PBE+U predicts that Li4Ag2Mn2O7 (space group C2) has a magnetic moment per atom of 0.53 μ_B/atom.
PBEsol gives AuAgIn (space group P6₃/mmc) (in the AuNiIn lattice) an electronic density of states near the Fermi level (within about 0.2 eV) of 0.162 states/eV per atom.
PET-OMat-S (machine-learned potential) predicts that Ti₄Ru₅Ni (space group P4/mmm) has a cell volume per atom of 14.2 Å³ per atom.
PBE predicts that Mg₂Mn₂B (space group Cmcm) has an enthalpy of formation of 0.06 eV/atom.
HSE06@PBE predicts that Al₂TaNbO₈ (space group Cm) has a calculated band gap Eg of 4.99 eV.
PBEsol gives CuAl₂O₄ spinel (remark: not the ground state) a maximum spin magnetic moment on a single atom of 0.562 Bohr magnetons.
PBEsol predicts that La₂TiGaO₆ (space group P4/mmm) (in the La₂TiScO₆ lattice) has a calculated band gap Eg of 0.00 eV.
r2SCAN predicts that AlW (space group Cmmm) has a lowest optical phonon frequency at Γ (imaginary shown as negative) of 62.05 cm^-1.
PW91 predicts that a sheet of Ta2Se3S (remark: doubtful) has a WF of 5.61 eV.
PBEsol gives NbTi₃Si₂Ge₂ (space group Pmmm) (under 2.5 GPa pressure) a unit-cell edge length a of 3.587 Å, a cell length b of 4.437 Å, a unit-cell edge length c of 7.495 Å, a calculated density of 6.095 g/cm3, a nearest-neighbor distance averaged over all atoms of 2.585 Å and a shortest Ti nearest-neighbour distance of 2.561 Å.
r2SCAN gives Ti2CN (space group P-3m1) an electronic density of states near the Fermi level (within about 0.2 eV) of 0.376 states/eV per atom and a Fermi velocity averaged over the Fermi surface of 4.073 10⁵ m/s.
AM05 gives K2PNO6 (space group Pm) an enthalpy of formation of -1.56 eV/atom.